Simulation summary

According to r2SCAN+U, VCa₂O₄ (space group I4̄2d, no. 122) has a mean Ca Bader volume of 12.6 Å³, a mean V Bader volume of 8.8 Å³ and a mean O Bader volume of 17.5 Å³. At the r2SCAN+U+rVV10 level, Fe₂MgCsI₈ (space group P1, no. 1) shows a net magnetization of 0.0 μB per atom.